Computed values

- intermediate state in Si-O bond cleavage by OH⁻(aq) in SiO2 represented by the cluster Si(OH)3-OSiH3, 1 further explicit water, etchant at 1 mol/L, associative path; at this point: adduct: B3LYP-D4/C-PCM Si-O distance (bond to the leaving group) 1.779 Å
- the reaction cyclo[CCCCHCHCH]* → CCHCHCHCC* on Al-terminated RuAl(100): optB88-vdW//rev-vdW-DF2 (remark: not checked against measurements) reaction energy (each species adsorbed separately) 1.33 eV
- elemental silicon, As-vacancy complex, lowest-energy configuration for each charge state: r2SCAN (remark: the spin is unsure) relaxation volume (charge -1, Fermi level at the valence band top) -20.8 Å³, relaxation volume (charge -1, Fermi level at the conduction band bottom) -18.0 Å³, slope of the formation energy with tensile biaxial strain in the (001) plane (charge -1, Fermi level at the valence band top, minimum over orientations) 69 meV/%, slope of the formation energy with tensile biaxial strain in the (001) plane (charge -1, Fermi level at the valence band top, maximum over orientations) 205 meV/%, slope of the formation energy with tensile strain under uniaxial stress along [110] (charge -1, Fermi level at the valence band top, minimum over orientations) 8 meV/%, slope of the formation energy with tensile strain under uniaxial stress along [110] (charge -1, Fermi level at the valence band top, maximum over orientations) 184 meV/%
- aqueous-phase Si-N cleavage by HF + HCl in Si(OH)3-N(SiH3)2 (SiN cluster model), explicit solvation by 3 extra waters, 1 molar etchant in preassociated form, associative channel: LC-ωPBE-D3(BJ)/SMD//B3LYP-D4 (remark: this method missed its lab check; the change with temperature is unreliable; ωB97M-V's Si-N barriers are far below those from measured etch rates) log10 of the Eyring rate per bond in s⁻¹ (80 °C, 1 mol/L of preassociated etchant) 2.9
- the gas-phase dissociation CI3 → CI2 + I: r²SCAN-D4//ωB97X-D3(BJ) (remark: not checked against measurements) bond dissociation energy at 0 K 1.96 eV
- the gas-phase reaction GaH2(OEt) → GaH + EtOH: transition-state theory on ωB97M(2)//PBE0-D3(BJ) (remark: not checked against measurements) log10 of the high-pressure rate constant in s⁻¹ (200 °C) -13.2, log10 of the high-pressure rate constant in s⁻¹ (300 °C) -8.6, log10 of the high-pressure rate constant in s⁻¹ (400 °C) -5.3
- densified SiO2 glass, one He atom, most favorable site in one cell, center to nearest glass atom 3.02 Å before insertion, shortest contact after insertion 3.03 Å for He–O, no thermal motion: r²SCAN+rVV10 (remark: the glass is a bond-switching model) harmonic wavenumber of the guest with the glass held still (highest mode) 110 cm-1, harmonic wavenumber of the guest with the glass held still (2nd highest mode) 70 cm-1, harmonic wavenumber of the guest with the glass held still (3rd highest mode) 60 cm-1
- boron-doped GaN, hexagonal BN-like polymorph with planarity enforced, 16.7% cation-site doping, epitaxially strained to the (0001) plane of the wurtzite phase at -1% biaxial strain, single Ga40B8N48 SQS: PBEsol (remark: not checked against measurements) energy relative to the wurtzite film 430.7 meV per formula unit
- SiMe3(OH) adsorbed on fluorinated monoclinic HfO2(-111), with 18.3 F per nm², coverage 0.76 per nm², intact: r²SCAN+rVV10 (remark: not checked against measurements; the surface is metastable, as it has a lower form; a bond of the surface opens) adsorption energy (negative if bound) -1.52 eV
- H-terminated GaP(001)-(2×2), reaction Zn(CH3)2(g) + H* → ZnCH3* + CH4(g) (exchange with a surface group; the molecule's C atom bonds to the surface group's H atom, and the rest of the molecule stays on the surface) at a surface P atom, one H per dimer, 1.18 nm² cell: transition-state theory on ωB97M-V//r²SCAN+rVV10 (remark: not checked against measurements) log10 of the rate of crossing the barrier in s⁻¹ (from the gas at 1 Torr, per free site, 400 °C) -4.2, log10 of the rate of crossing the barrier in s⁻¹ (from the gas at 1 Torr, per free site, 550 °C) -3.1, log10 of the rate of crossing the barrier in s⁻¹ (from the gas at 1 Torr, per free site, 700 °C) -2.2, log10 of the rate constant of crossing the barrier in s⁻¹ (from the adsorbed state, 400 °C) 3.1, log10 of the rate constant of crossing the barrier in s⁻¹ (from the adsorbed state, 550 °C) 4.8, log10 of the rate constant of crossing the barrier in s⁻¹ (from the adsorbed state, 700 °C) 6.0
- isolated neutral Co–Ni atom pair, lowest-energy electronic solution found, vs. two non-interacting atoms: scalar-relativistic MP2 (remark: not checked against measurements; less sure, as one determinant describes the pair poorly) interaction energy (1 Å apart) 68.36 eV, interaction energy (1.6 Å apart) 0.756 eV
- aluminium in No. 225, substitutional Mo solute on the Al site at a coherent (111) twin boundary: r²SCAN (VASP) Bader charge of Mo (on the site nearest the fault plane) -2.1 e, shortest Mo-Al distance (on the site nearest the fault plane) 2.770 Å, displacement of Mo off its site (on the site nearest the fault plane) 0.00 Å, Bader charge of Mo (far from the fault) -2.1 e, shortest Mo-Al distance (far from the fault) 2.768 Å, displacement of Mo off its site (far from the fault) 0.00 Å